| formula | symmetry | system | theory | static permittivity, as AMSET was given it | polar phonon's effective energy [meV] |
|---|---|---|---|---|---|
| trigonal RhLiS2 | P-3m1, no. 164 | temperature: 300, bands: hse06, carriers: holes, doping: 19 | phonons at Γ and the response to a field (r2SCAN) | 16.6 | 42 |
| orthorhombic GaZn4LiO6 | C222, no. 21 | temperature: 300, bands: hse06, carriers: electrons, doping: 19 | phonons at Γ and the response to a field (r2SCAN) | 8.1 | 69 |
| trigonal IrLiS2 | P-3m1, no. 164 | temperature: 300, bands: hse06, carriers: holes, doping: 19 | phonons at Γ and the response to a field (r2SCAN) | 14.6 | 38 |
| monoclinic iodine chloride (ICl) | P21/c, no. 14 | - | phonons at Γ and the response to a field (r2SCAN+rVV10) | 8.8 | 22 |